Q: What does r2SCAN+rVV10 with HSE06 band edges give for Bi₂GeO₅(100) (Cmc2₁) covered by SrBi₂Ta₂O₉(100) (Cmc2₁)?
A: The valence offset (film less substrate) is -0.08 eV.

Task: estimate the r2SCAN+rVV10 with HSE06 band edges result for Ca₂GeO₄(010) (Pnma) covered by MgMoN₂(0001) (P6₃/mmc).
Answer: valence offset (film less substrate) 5.67 eV and conduction offset (film less substrate) 1.49 eV

Task: estimate the r2SCAN+rVV10 with HSE06 band edges result for CdO(100) (Fm3̄m) covered by SnO(001) (P4/nmm).
Answer: valence offset (film less substrate) 0.89 eV and conduction offset (film less substrate) 0.25 eV

Task: estimate the r2SCAN+rVV10 with HSE06 band edges result for SrWO₄(001) (I4₁/a) covered by La₂Si₂O₇(011) (P2₁/c).
Answer: valence offset (film less substrate) 0.04 eV and conduction offset (film less substrate) 1.04 eV

Q: What does r2SCAN+rVV10 with dielectric-dependent hybrid r2SCAN band edges give for ZnSnAs₂(110) (I4̄2d) covered by CdS(110) (F4̄3m) (remark: not checked against measurements)?
A: The valence offset (film less substrate) is -1.68 eV and the conduction offset (film less substrate) is 0.29 eV.

Task: estimate the r2SCAN+rVV10 with HSE06 band edges result for Si₃Ge(112) (P4̄m2) [diamond structure (110)] covered by GaSb(110) (F4̄3m).
Answer: valence offset (film less substrate) 0.10 eV and conduction offset (film less substrate) -0.11 eV

Q: What does r2SCAN+rVV10 with HSE06 band edges give for P31c Si3N4(10-10) on P63/mmc MoS2(0001)?
A: The valence offset (film less substrate) is 0.07 eV and the conduction offset (film less substrate) is 4.77 eV.

Task: estimate the r2SCAN+rVV10 with HSE06 band edges result for P-3m1 Pr2O2Se(01-11) on I41/a CaZnF4(101) (remark: 4f levels left out).
Answer: valence offset (film less substrate) 4.55 eV and conduction offset (film less substrate) -0.27 eV

Task: estimate the r2SCAN+rVV10 with HSE06 band edges result for KBiS₂(112̄0) (R3̄m) covered by CaO(100) (Fm3̄m).
Answer: valence offset (film less substrate) -0.22 eV

Task: estimate the r2SCAN+rVV10 with HSE06 band edges result for F-43m GaSb(100) on Cmce Ba2PdF6(100).
Answer: valence offset (film less substrate) 3.20 eV and conduction offset (film less substrate) -0.21 eV

Task: estimate the r2SCAN+rVV10 with HSE06 band edges result for R3c ZnSnO3(11-20) on C2/m Zn2V2O7(111).
Answer: valence offset (film less substrate) -0.53 eV and conduction offset (film less substrate) -0.84 eV

Task: estimate the r2SCAN+rVV10 with HSE06 band edges result for ZrO₂(001) (P4₂/nmc) covered by BAs(110) (F4̄3m).
Answer: valence offset (film less substrate) 4.63 eV and conduction offset (film less substrate) 0.69 eV

Task: estimate the r2SCAN+rVV10 with HSE06 band edges result for C2/c Li3TaO4(001) on P63/mmc MgMoN2(10-12).
Answer: valence offset (film less substrate) -3.38 eV and conduction offset (film less substrate) 1.50 eV

Q: What does r2SCAN+rVV10 with HSE06 band edges give for Si₂N₂O(110) (Cmc2₁) covered by 4H SiC(112̄0)?
A: The valence offset (film less substrate) is 1.87 eV and the conduction offset (film less substrate) is -1.64 eV.

Task: estimate the r2SCAN+rVV10 with HSE06 band edges result for Ga₂Te₅(100) (I4/m) covered by SnS(100) (Pnma).
Answer: valence offset (film less substrate) 1.09 eV and conduction offset (film less substrate) 0.83 eV

Task: estimate the HSE06 hybrid DFT result for CdGeAs₂(101) (I4̄2d) covered by CdSiAs₂(101) (I4̄2d), coincidence cell 2 (remark: not checked against measurements).
Answer: valence offset (film less substrate) -0.26 eV and conduction offset (film less substrate) 0.74 eV

Task: estimate the r2SCAN+rVV10 with HSE06 band edges result for SrMg₂Sb₂(101̄1) (P3̄m1) covered by BeO(112̄0) (P6₃mc).
Answer: valence offset (film less substrate) -5.20 eV and conduction offset (film less substrate) 3.10 eV

Task: estimate the r2SCAN+rVV10 with HSE06 band edges result for Sm₂O₂Se(011̄1) (P3̄m1) covered by MgCN₂(011̄2) (R3̄m) (remark: 4f levels left out).
Answer: valence offset (film less substrate) -1.62 eV and conduction offset (film less substrate) 0.44 eV

Q: What does r2SCAN+rVV10 with HSE06 band edges give for SiS₂(110) (Ibam) covered by Bi₂O₂Se(103) (I4/mmm)?
A: The valence offset (film less substrate) is 1.52 eV.

Task: estimate the r2SCAN+rVV10 with HSE06 band edges result for Ge₂ON₂(100) (Cmc2₁) covered by ScAlN₂(100) (Pmc2₁) [wurtzite (11-20)].
Answer: valence offset (film less substrate) 1.06 eV and conduction offset (film less substrate) 0.82 eV

Q: What does r2SCAN+rVV10 with HSE06 band edges give for I-42d ZnSiAs2(110) on I41/a SrAu2O4(110)?
A: The valence offset (film less substrate) is 1.60 eV and the conduction offset (film less substrate) is 0.17 eV.

Q: What does r2SCAN+rVV10 with dielectric-dependent hybrid r2SCAN band edges give for Si₃Ge(112) (P4̄m2) [diamond structure (110)] covered by GaP(110) (F4̄3m), coincidence cell 3 (remark: this method missed its lab check)?
A: The valence offset (film less substrate) is -0.72 eV and the conduction offset (film less substrate) is 0.78 eV.

Task: estimate the r2SCAN+rVV10 with HSE06 band edges result for BaAl₂Te₄(100) (P4/nbm) covered by La₄O₄Se₃(010) (Amm2).
Answer: valence offset (film less substrate) 0.36 eV and conduction offset (film less substrate) 0.57 eV

Q: What does HSE06 hybrid DFT give for AgAlS₂(101) (I4̄2d) covered by CuInS₂(101) (I4̄2d), coincidence cell 2 (remark: this method missed its lab check)?
A: The valence offset (film less substrate) is 0.96 eV and the conduction offset (film less substrate) is -1.03 eV.